Calculated properties

ZnO(0001) (wurtzite, hydroxylated, 5.6 bridging OH/nm²), surface Zn atom (bonded to 4 O; 1.3 Å below the adsorbate-free surface's top heavy atom; one of 2 alike) beside intact adsorbed H2O2, coverage 0.92 × 10¹⁴ cm⁻² | PBEsol ΔSCF on r2SCAN+rVV10 geometries (remark: the slab has an unscreened polarization field; the slab's own field lowers the top's lines by roughly 0.2 eV against the substrate's; its calibration, in a metal, may not carry over; at best metastable, as a reacted form is lower; a bond of the surface opens) | E$_{B}$(Zn 2p3/2) (adsorbate-free surface E$_{vac}$ = 0, calibrated to one experimental line) 1024.63 eV